DFT results

Within r²SCAN+U, Cs2 Mn1 O4 Sn1 (Pca2_1) is found to have a calculated density of 5.11 g/cm3 and a formation energy with respect to competing phases of 30 meV per atom.
Within DFT (r2SCAN), Al1 B1 N2 (P2) is found to have a calculated density of 2.96 g/cm3, a formation energy with respect to competing phases of 103 meV per atom and a cohesive energy per atom of 6.24 eV per atom.
B4 C1 Zr3 (R-3m) was studied in DFT (PBEsol), where its calculated density equals 6.35 g/cm3, its formation energy with respect to competing phases equals 21 meV per atom and its density of states at the Fermi level equals 0.11 per eV per atom.
Within DFT (r2SCAN), As2 Be8 P4 Yb1 (Immm) is found to have a calculated density of 3.98 g/cm3, a formation energy with respect to competing phases of 49 meV per atom and a cohesive energy per atom of 3.87 eV per atom.
La1 Mo1 O3 (Pnma) was studied in r²SCAN+U, where its calculated density equals 6.98 g/cm3.
LiPd2P (Fm-3m) was studied in DFT (r2SCAN), where its calculated density equals 8.01 g/cm3, its formation energy with respect to competing phases equals 160 meV per atom, its cohesive energy per atom equals 3.80 eV per atom and its density of states at the Fermi level equals 0.47 per eV per atom.
half-Heusler ZrRhSb was studied in DFT (r2SCAN), where its calculated density equals 8.41 g/cm3, its formation energy with respect to competing phases equals -315 meV per atom and its cohesive energy per atom equals 5.70 eV per atom.
Zr3TiTa16N24 (P312) was studied in DFT (r2SCAN), where its calculated density equals 11.98 g/cm3 and its density of states at the Fermi level equals 0.05 per eV per atom.
O12 V2 Y5 (P-1) was studied in r²SCAN+U, where its calculated density equals 5.07 g/cm3 and its formation energy with respect to competing phases equals 10 meV per atom.
Within DFT (r2SCAN), As1 Ni1 Sc1 (F-43m) is found to have a calculated density of 6.08 g/cm3 and a formation energy with respect to competing phases of 8 meV per atom.
Within DFT (r2SCAN), wakefieldite (YVO4) is found to have a calculated density of 4.24 g/cm3, a formation energy with respect to competing phases of -200 meV per atom and a cohesive energy per atom of 6.65 eV per atom. Experimentally, it has a density of 4.22 g/cm³ (298 K).
Cu3 Mg3 Ni2 Sb5 Sc2 (Imm2) was studied in DFT (r2SCAN), where its calculated density equals 6.21 g/cm3, its cohesive energy per atom equals 3.70 eV per atom and its density of states at the Fermi level equals 0.038 per eV per atom.